Computed values

compound & space group & functional & remark & volume [Å³ per atom] \\
\hline
CoCuNi$_3$Pt$_3$ & C2 & PBEsol & doubtful: it relaxed to a cell whose proportions differ from the given one's by over 8% & 12.4 \\
Ag$_2$CaPd$_2$Sr & Imm2 & HSE06 & - & 21.5 \\
K4NaLiP2 & C2/m & r²SCAN & - & 28.9 \\
Ti3W3Al2 & R32 & r²SCAN & - & 15.8 \\
Cd$_3$Ga$_5$Mg & Fmm2 & HISS & - & 19.8 \\
CdHg$_2$Te$_4$Zn & P$\bar{4}$2m & Stillinger-Weber (force field) & - & 32.4 \\
AlMo & Fd$\bar{3}$m & EAM (force field) & - & 17.1 \\
BiInMnZr$_6$ & P$\bar{6}$ & PBEsol & - & 21.1 \\
KLi$_7$O$_4$ & P$\bar{4}$3m & r²SCAN & - & 9.9 \\
Al$_2$NbRh & P4/mmm & r²SCAN & - & 14.9 \\
AsLi$_2$S$_4$Tl & I$\bar{4}$2m & SevenNet-0 (machine-learned potential) & doubtful: it relaxed to a cell whose proportions differ from the given one's by over 8% & 23.0 \\
ScAgZrS4 & Imma & PET-OMat-S (machine-learned potential) & - & 22.3 \\
Ba$_2$SeTe & R$\bar{3}$m & PBEsol & - & 38.3 \\
AgAl$_6$Sr & P4/mmm & HSE06 & - & 20.8 \\
Pb$_3$S$_3$SeSn & R3m & r²SCAN & - & 26.8 \\
Co$_4$Cu$_3$ & R$\bar{3}$m & PBEsol & - & 10.8 \\